Simulation summary

- α-cristobalite SiO₂(101) at a hydroxyl coverage of 4.9 nm⁻² (one OH per silanol Si), reaction O-AlMe2* + OH → O-AlMe(OH)* + Me (ligand's substitution by a radical; following O-H* + AlMe3 → O-AlMe2* + CH4; the grafted Al is bonded to one O and one OH of the surface), 1.63 nm² surface cell: HSE06-D3(BJ)//r2SCAN+rVV10 (remark: not checked against measurements) transition-state energy relative to the separated reactants -2.02 eV, reverse barrier (from an intermediate) 0.37 eV, overall ΔE‡ including the desorption step (greatest rise from any state to any that follows it) 0.22 eV
- amorphous Al₂O₃ film surface with an areal OH density of 7.2/nm², reaction Ru(tmm)(CO)3 → Ru(tmm)(CO)2* + CO (Ru(tmm)(CO)3 = tricarbonyl(trimethylenemethane)ruthenium) at a full inhibitor layer of ethanol (bound by EtOH + OH* → C2H5O* + H2O; 5.4 per nm²), 1.11 nm² surface unit cell: optB88-vdW//r2SCAN+rVV10 (remark: not checked against measurements; from a constrained structure, not a true saddle; one patch of a glass that a learned potential made; the slab has a lower form) transition-state energy relative to the separated reactants 4.28 eV, activation barrier from the adsorbed state 5.03 eV, ΔETS = ETS(with inhibitor) − ETS(without inhibitor), best site on each surface 3.71 eV
- clean (0001) surface of ruthenium, reaction Ta(NMe2)5 → Ta(NMe2)4* + NMe2* (Ta(NMe2)5 = pentakis(dimethylamido)tantalum) at a full inhibitor layer of aniline (bound by aniline → C6H6N* + ½ H2; 1.9 per nm²), 1.57 nm² surface unit cell: r2SCAN+rVV10 (remark: not checked against measurements) transition-state energy relative to the separated reactants 0.82 eV, activation barrier from the adsorbed state 1.96 eV, ΔETS = ETS(with inhibitor) − ETS(without inhibitor), best site on each surface 3.14 eV
- amorphous Si3N4 with 4.3 NH2 and 4.3 NH per nm², reaction N-H* + RuCpEt(CO)2 → N-RuEt(CO)2* + CpH (RuCpEt(CO)2 = dicarbonyl(cyclopentadienyl)(ethyl)ruthenium) at a full inhibitor layer of acetylacetone (enol) (bound by Hacac + NH2* → C5H7O2* + NH3; 3.4 per nm²), less one molecule per cell,, 1.16 nm² cell: rev-vdW-DF2//r2SCAN+rVV10 (remark: not checked against measurements; an unconfirmed saddle; its edge-sharing tetrahedra may be unusually reactive; one patch of a glass that a learned potential made; the slab has a lower form) transition-state energy relative to the separated reactants 1.89 eV, activation barrier from the adsorbed state 2.67 eV, ΔETS = ETS(with inhibitor) − ETS(without inhibitor), best site on each surface 1.01 eV
- clean (110) surface of tungsten, reaction Ru(tmm)(CO)3 → Ru(tmm)(CO)2* + CO* (Ru(tmm)(CO)3 = tricarbonyl(trimethylenemethane)ruthenium) at a full inhibitor layer of pyridine (bound by pyridine → C5H4N* + ½ H2; 4.7 per nm²), less one molecule per cell,, 1.48 nm² surface unit cell: optB88-vdW//r2SCAN+rVV10 (remark: not checked against measurements; from a constrained structure, not a true saddle) transition-state energy relative to the separated reactants 1.43 eV, activation barrier from the adsorbed state 2.19 eV, ΔETS = ETS(with inhibitor) − ETS(without inhibitor), best site on each surface 5.98 eV